Computed values

| Crystal | Space group | Case | Theory | Remark | Isotropic ²⁷Al HFCC [MHz] | ²⁷Al dipolar hyperfine coupling b (A∥ = a_iso + 2b) [MHz] |
|---|---|---|---|---|---|---|
| alpha-alumina | - | pair made of a F-on-O substitution and a Hf-on-Al substitution, charge +1, spin 1/2, about C1 symmetry, nucleus: Al with 6 O at 1.84 to 2.00 Å, 3.61 Å from the atom with the most spin | DD-PBE0 on HSE06 geometries | the isotropic part lacks core polarization | 16.7 | 0.96 |
| wurtzite AlN | P63mc | Zn on Al's site next to a vacancy of N, charge +1, spin 1/2, about Cs symmetry, nucleus: Al with 4 N at 1.87 to 1.92 Å, 2.99 Å from the atom with the most spin, mean of 2 alike | HSE06 | rough, as it's sensitive to the k-mesh; the isotropic part lacks core polarization | 10.5 | 0.67 |
| monoclinic hafnium oxide | - | pair made of an Al-on-Hf substitution and an Al-on-Hf substitution, charge -1, spin 1/2, about C1 symmetry, nucleus: Al with 6 O at 1.87 to 2.03 Å, part of the defect, 1.92 Å from the atom with the most spin | PBEsol on HSE06 geometries | this charge is never the stable one; the isotropic part lacks core polarization | -18.5 | 0.79 |
| anatase titanium dioxide | I4_1/amd | pair made of an Al-on-Ti substitution and a N-on-O substitution, charge +1, spin 1/2, about Cs symmetry, nucleus: Al with 4 O at 1.77 to 1.89 Å and 1 N at 1.88 Å, part of the defect, 1.88 Å from the atom with the most spin | PBEsol on HSE06 geometries | the isotropic part lacks core polarization | -19.6 | 0.77 |
| wurtzite gallium nitride | P6_3mc | pair made of an Al-on-Ga substitution and a Mn-on-Ga substitution, charge -1, spin 5/2, about C1 symmetry, nucleus: Al with 4 N at 1.85 to 1.91 Å, part of the defect, 3.18 Å from the atom with the most spin | PBEsol on HSE06 geometries | the isotropic part lacks core polarization | 3.26 | 0.54 |
| hexagonal lanthanum oxide | P-3m1 | pair made of an Al-on-La substitution and an O-site vacancy, charge +1, spin 1/2, on the O site with 6 La at a mean 2.73 Å, about Cs symmetry, nucleus: Al with 4 O at 1.80 to 1.81 Å, part of the defect, 6.01 Å from the atom with the most spin | r2SCAN on HSE06 geometries | the isotropic part lacks core polarization | -1.59 | 0.29 |